Simulation summary

Crystal	Space group	Case	Method	Longest distance from Hf to its first shell of neighbours [Å]	Strain normal to the (001) plane [%]
HfSe3	P21/m	-1% biaxial strain in the (001) plane	r2SCAN+D3(BJ)	2.851	0.502